TiNiCuAl in P63mc / PET-OMat-S (machine-learned potential) (remark: without LO-TO splitting) / highest-frequency Γ mode without LO–TO splitting: 357 1/cm
V3Ru2Ir in C2/m / PET-OMat-S (machine-learned potential) / V/N: 13.8 Å³ per atom
Pt4S3Se5 in P3m1, +3% biaxial strain in the (0001) plane / rev-vdW-DF2 / electronic density of states near the Fermi level (within about 0.4 eV): 0.269 states/eV per atom
Pt5Al in P-62m / r2SCAN+D3(BJ) / V/N: 14.8 Å³ per atom